First-principles data

Compound & Symmetry & System & Method & Remark & Result \\
\hline
FeGa3 & No. 136 & scandium substitutional on iron (ScFe), 1 in 8 & PBEsol & - & calculated E_LUMO − E_HOMO 0.000 eV \\
In3AlP2Sb2 & Fmm2 & neutral Sb interstitial, 32-atom cell & optB88-vdW & - & calculated E_LUMO − E_HOMO 0.000 eV \\
In5AlN5As & P3m1 & Zn substituting for Al, 1 in 4 & PBEsol & - & calculated E_LUMO − E_HOMO 0.000 eV \\
In5Al2NP6 & No. 8 & - & LDA & - & calculated E_LUMO − E_HOMO 0.170 eV \\
Ca2CrPO7 & No. 8 & - & HISS & - & calculated E_LUMO − E_HOMO 3.360 eV; maximum local spin moment 0.850 μB \\
ordered GaTe0.125Se0.625S0.25 & No. 1 & neutral gallium-site vacancy (VGa) (site 3 of 8), 32-atom cell & rVV10 & - & calculated E_LUMO − E_HOMO 0.000 eV \\
CdHg5SeTe5 & No. 1 & iodine substitutional on tellurium (ITe) (site 1 of 5), 1 in 10 & HSE06 & - & calculated E_LUMO − E_HOMO 0.000 eV \\
Ge2As2Te5 & No. 164 & palladium substitutional on germanium (PdGe), 1 in 8 & rVV10 & - & calculated E_LUMO − E_HOMO 0.000 eV \\
In6AlSb7 & No. 8 & lead substitutional on indium (PbIn) (site 4 of 6), 1 in 18 & HSE06 & - & calculated E_LUMO − E_HOMO 0.000 eV \\
Ti2Sn2SSe7 & P3m1 & neutral Se interstitial, 36-atom cell & HSEsol & doubtful: the cells may differ in a second way, such as a distortion that only some of them made, so their differences needn't come from the stated change & calculated E_LUMO − E_HOMO 0.000 eV \\
ordered InTe0.25Se0.5S0.25 & No. 6 & lead substitutional on indium (PbIn) (site 4 of 8), 1 in 16 & DD-RSH-CAM & - & calculated E_LUMO − E_HOMO 0.000 eV \\
ZnTe & No. 216 & molybdenum substitutional on zinc (MoZn), 1 in 16 & r2SCAN+rVV10 & - & calculated E_LUMO − E_HOMO 0.817 eV \\
ordered Sn0.5Ge0.5S0.5Se1.5 & No. 156 & neutral selenium-site vacancy (VSe) (site 1 of 6), 36-atom cell & r2SCAN+rVV10 & - & calculated E_LUMO − E_HOMO 0.133 eV \\
Sr3MoO6 & No. 148 & neutral oxygen-site vacancy (VO) (site 1 of 2), 40-atom cell & RS-DDH & - & calculated E_LUMO − E_HOMO 2.356 eV; net μ_spin per cell 2 μB; maximum local spin moment 0.585 μB \\
Cs2IrOCl5 & No. 63 & nitrogen substitutional on oxygen (NO), 1 in 4 & GW (G0W0@r2SCAN) & - & calculated E_LUMO − E_HOMO 2.678 eV \\
L12 Pd3Sn & No. 221 & zinc substitutional on tin (ZnSn), 1 in 8 & HSE06 & - & calculated E_LUMO − E_HOMO 0.000 eV \\